RhPtPd2Ga2, thin film exposing the (110) face, around 7 Å in thickness, indices relative to the ordered structure's axes, outermost Ga exchanged for Al by PBEsol => work function 4.70 eV
CaNi2SiAs (space group I4mm), Ga replacing As (Ga_As), 1-in-5 replacement by HSE06 => substitution energy 0.85 eV
HRhS2 (space group Pmn21), two-dimensional crystal, 2-layer by r2SCAN+D3(BJ) => hole mass (harmonic mean over directions) 1.205 m_e
LiSnBr3 (11-20) (space group R3c), 10.8 Å thick film by HISS => computed smallest direct gap 3.782 eV
Ti3Se4 (space group P63/m) by r2SCAN+rVV10 => density of states within about 0.4 eV of the Fermi level 0.577 states/eV per atom
Ti2CN (space group P-1), O replacing C (O_C) (site 1 of 2), 1-in-6 replacement by HSE12s => density of states within about 0.4 eV of the Fermi level 0.279 states/eV per atom
AuCuTeSe3 (space group P21/m), Sb replacing Te (Sb_Te), 1-in-4 replacement by PBEsol => substitution energy 0.48 eV
Sr3CaPt2Cu2Al8 (space group Cm) by PET-OMat-S (machine-learned potential) => transverse speed of sound in a polycrystal 2.696 km/s, elastic Debye temperature 320.2 K
CdZn4SeTe4 (100) (space group Imm2), 8.6 Å thick film by rev-vdW-DF2 => computed band gap 1.69 eV
TlCdAsBr6 (space group P312) by SevenNet-l3i5 (machine-learned potential) => formation energy -0.77 eV/atom
Ba3NiSb2O9 (space group P-3m1), Bi replacing Sb (Bi_Sb), 1-in-4 replacement by PBE0-1/3 => computed widest gap near the Fermi level 1.932 eV, computed gap between filled and empty levels 1.932 eV, net spin moment of the cell 2 μB, largest spin moment on one atom 1.810 μB
MgLa2N2 (110) (space group I4/mmm), 10.6 Å thick film by HISS+SOC => density of states within about 0.2 eV of the Fermi level 0.244 states/eV per atom
potassium thallium chloride (KTlCl2) (space group P4/mmm), rubidium-on-potassium substitution, 1 of 8 replaced by PET-MAD-S 1.6 (machine-learned potential) => substitution energy -0.02 eV
Rb2CuF5 (space group P4/mmm), neutral Cu vacancy, 32-atom cell by optPBE-vdW (remark: doubtful: the moment doesn't fit the electron count, so bands are partly filled on this k-mesh) => net spin moment of the cell 1.42 μB, largest spin moment on one atom 0.921 μB
MgPb4Se5 (100) (space group C2/m), 18.3 Å thick film by HSE06 => mean distance to the nearest neighbour 2.809 Å, distance between the film's outermost nuclei 16.71 Å, shortest distance between two atoms 2.572 Å
HfWO4 (space group I41md) by PET-OMat-S (machine-learned potential) => lowest optical phonon at the zone centre (negative if imaginary) -146.4 cm⁻¹